Within r²SCAN, diffusion of interstitial oxygen in orthorhombic zirconium disilicide in #63 (remark: not checked against measurements; an unconverged hop may be higher) is found to have an energy barrier to diffusion parallel to the (010) plane uncorrected for zero-point vibrations of 0.75 eV and a ZPE-corrected diffusion barrier in the (010) plane of 0.72 eV.